DFT results

CaMnTe<sub>2</sub>O<sub>8</sub> (C2/m, #12); GGA-PBEsol; net moment 0.25 μB/atom
Rh<sub>7</sub>Al (Fm-3m, #225); r²SCAN; phonon-limited resistivity at 300 K 8.1 μΩ cm
MgZn<sub>2</sub>S<sub>3</sub> (P3m1, #156), at 2 GPa; HSE; calculated smallest direct gap 3.684 eV
CdMg<sub>2</sub>O<sub>3</sub> (P3m1, #156); r²SCAN; lowest optical phonon at the zone centre (negative if imaginary) 65.76 cm⁻¹